DFT results

[optB88-vdW//r²SCAN+rVV10] 4H-SiC(0001) with 1 ML of H (one atop each surface Si), reaction Si-H* + Hf(NMe2)4 → Si-NMe2* + HfH(NMe2)3 (Hf(NMe2)4 = tetrakis(dimethylamido)hafnium), 0.98 nm² cell (remark: r2SCAN+rVV10 missed its lab check on barriers; on the hexagonally stacked one of this polytype's two terraces): energy barrier with respect to the adsorbed state = 2.10 eV, TS energy relative to separated reactants = 1.27 eV
[rev-vdW-DF2//r²SCAN+rVV10] H-terminated Si(111) with one H per top-layer Si atom, etch step (*Si)2SiF2 + H2O(g) → (*Si)SiF2(OH) + *SiH (H2O breaking the Si-Si back bond; once the site has reacted with 1 HF), 1.15 nm² cell (remark: r2SCAN+rVV10 missed its lab check on barriers): reaction barrier with respect to the adsorbed reactant = 1.17 eV, TS energy relative to separated reactants = 0.97 eV, activation energy of the reverse reaction = 1.61 eV, overall barrier (largest rise from any state to a later one) = 1.17 eV
[rev-vdW-DF2//r²SCAN+rVV10] clean InAs(110), reaction Si (adatom) + In (top layer) → Si (top layer) + In (adatom) (an adatom's exchange into the top layer), 1.57 nm² cell (remark: not checked against measurements): E_a = 0.30 eV, activation energy of the reverse reaction = 1.59 eV
[RPBE//r²SCAN+rVV10] AlN(10-10) with every surface Al capped by one NH2 and every surface N by one H, reaction N-AlMe(OiPr)* + N → N-Al(OiPr)(CH2)* + NH (hydrogen abstraction by a radical; following N-H* + AlMe2(OiPr) → N-AlMe(OiPr)* + CH4; the grafted Al is bonded to one N and one NH2 of the surface), 0.93 nm² cell (remark: not checked against measurements): ΔE‡ relative to the adsorbed reactants = 0.62 eV, E_TS relative to the separated reactants = 0.66 eV, E_a,rev (from adsorbed products) = 0.12 eV, overall kinetic barrier (largest E_later − E_earlier over all pairs of states, counting desorption) = 0.66 eV
[HSE06-D3(BJ)//r²SCAN+rVV10] germanium (100) surface in the 2×1 reconstruction with one bromine atom at each end of every dimer, etch step (*Ge)2GeBr2 + HBr(g) → (*Ge)GeBr3 + *GeH (HBr breaking the Ge-Ge back bond; once the site has reacted with 1 Br2), 1.28 nm² cell (remark: r2SCAN+rVV10 missed its lab check on barriers; includes the strain of a crowded layer; one ligand starts as a bridge to another atom; other bonds change too): reaction barrier measured from the adsorbed initial state = 2.16 eV, barrier height relative to the separated reactants = 1.93 eV, reverse barrier height = 0.37 eV
[r²SCAN+rVV10] H-covered Si0.5Ge0.5(001)-2×1, coherently strained to Si (−2.0% in-plane strain), reaction BH3(g) + H* → BH2* + H2(g) (exchange with a surface group; the two bonds swap partners) at a surface Si atom, 2.36 nm² cell (remark: not checked against measurements; one random arrangement of the alloy; other bonds change too): activation barrier from an intermediate = 0.72 eV, transition state energy with respect to the isolated reactants = -0.12 eV, activation energy of the reverse reaction starting from the adsorbed products = 0.03 eV, overall kinetic barrier for reaction and desorption (largest cumulative climb between any state and a later one) = 0.73 eV
[optB88-vdW//r²SCAN+rVV10] hydroxylated monoclinic ZrO2 (-111) surface with a bridging OH density of 4.5 nm⁻², reaction Mo(MeCp)(CO)2(NO) → Mo(MeCp)(CO)(NO)* + CO (Mo(MeCp)(CO)2(NO) = dicarbonyl(methylcyclopentadienyl)(nitrosyl)molybdenum), 1.33 nm² cell (remark: r2SCAN+rVV10 missed its lab check on barriers; a lower path may exist): energy barrier with respect to the adsorbed state = 0.97 eV, TS energy relative to separated reactants = -0.11 eV
[RPBE//r²SCAN+rVV10] α-cristobalite SiO2(101) with 4.9 single silanols per nm², etch step (*O)3Si(OCH3) + HCl(g) → (*O)3SiCl + CH3OH(g) (HCl replacing OCH3), 1.63 nm² cell (remark: r2SCAN+rVV10 missed its lab check on barriers): reaction barrier measured from the adsorbed initial state = 1.44 eV, barrier height relative to the separated reactants = 1.32 eV, reverse barrier height measured from the adsorbed product state = 1.10 eV